First-principles data

Formula & Symmetry & Case & Theory & Remark & Result \\
\hline
GaCa$_{5}$ & P4/mmm & - & MACE-MPA-0 (machine-learned potential) & without LO-TO splitting & highest zone-center phonon frequency 159 cm-1 \\
ordered NbCu$_{2}$Al$_{0.25}$Ga$_{0.75}$ & I4/mmm & - & DFT-PBEsol & - & formation energy -0.07 eV/atom \\
Ca3FeN3 & Cmcm & (001) surface, 5.0 Å film & DFT-PBEsol & - & calculated band gap 0.00 eV \\
ordered Ga$_{0.875}$Al$_{0.125}$P$_{0.5}$As$_{0.5}$ & R3m & Cd substitutional on Ga (site 2 of 7), 14.3% Cd substitution & DFT-PBEsol & doubtful: the k-mesh, or the interpolation on it, may be too coarse & net spin moment of the cell 0.130 μB; largest spin moment on one atom 0.061 μB \\
Zn$_{2}$PtY$_{3}$ & P$\bar{3}$m1 & neutral H interstitial, 36-site supercell & HSEsol & - & density of states within about 0.4 eV of the Fermi level 0.458 states/eV per atom \\
K$_{2}$RbOCl & P4/mbm & - & DFT-r2SCAN & - & hole mass (harmonic mean over directions) 1.244 m_e; shear modulus (Hill average) 11.65 GPa; Young's modulus (Hill average) 29.58 GPa; elastic constant C11 32.67 GPa; elastic constant C12 14.89 GPa; elastic constant C13 12.21 GPa \\
Ga$_{4}$InAgTe$_{8}$ & C2 & Cd substitutional on Ga (site 2 of 3), 25% Cd substitution & M06-SX & - & calculated widest gap near the Fermi level 0.642 eV; calculated gap between filled and empty levels 0.000 eV \\
Ni5Si & - & (010) film, about 11 Å thick, with Co for the outermost Ni & DFT-PBEsol & - & net magnetic moment 0.47 μB/atom \\
ZnSiPAs & I2$_{1}$2$_{1}$2$_{1}$ & - & DFT (LDA) & - & calculated widest gap near the Fermi level 1.111 eV; calculated gap between filled and empty levels 1.111 eV \\
NbFeGe & Pnma & (100) surface, 12.5 Å film & DFT (LDA) & - & work function 5.07 eV \\
YZr2Pt9 & P4/mmm & Hf substituting for Zr, 1 in 4 & DFT-PBEsol & - & density of states within about 0.4 eV of the Fermi level 0.356 states/eV per atom \\
Bi$_{3}$Mg$_{3}$Ga$_{2}$ & Fmmm & - & DFT-HSE06 & doubtful: it includes the strain energy of another functional's geometry & formation energy -0.03 eV/atom \\
GaAl7P4As4 & P1 & neutral As-on-P antisite (site 3 of 4), 32-atom cell & DFT-r2SCAN & - & mean outward shift of the defect site's first shell of neighbours 0.056 Å; largest shift of a host atom 0.061 Å \\
Cu$_{3}$TiS$_{4}$ & P$\bar{4}$3m & Cl substitutional on S, 1/16 substitution & DFT-r2SCAN & - & lattice constant a 5.471 Å; mean distance from the doped site to its 4 nearest neighbours 2.623 Å; change in volume per atom 1.375 % \\
Pd$_{2}$W & Immm & (100) surface plane, 6.9 Å thick & PET-OMat-S (machine-learned potential) & - & surface energy 2.33 J/m2 \\
CoUGe & Pnma & (010) surface plane, 6.5 Å thick & BEEF-vdW & - & net magnetic moment 0.46 μB/atom \\